Calculated properties

- amorphous SiO$_{2}$ with 4.1 OH per 100 Å² of surface, reaction O-H* + MoO2Cl2 → O-MoO2Cl* + HCl at a full inhibitor layer of pivalic acid (bound by tBuCOOH + OH* → C5H9O2* + H2O; 2.8 per nm²), 1.45 nm² slab cell, gas phase at 10 Pa: transition-state theory on optB88-vdW//r2SCAN+rVV10 (remark: not checked against measurements; one patch of a glass that a learned potential made; the slab has a lower form; with estimated vibrations) log10 of the net rate per site in s⁻¹ at 250 °C, for this reaction in the absence of competing ones -0.1, log10 of the net rate per site in s⁻¹ at 400 °C, for this reaction in the absence of competing ones -0.2, log10 of the net rate per site in s⁻¹ at 550 °C, for this reaction in the absence of competing ones -0.3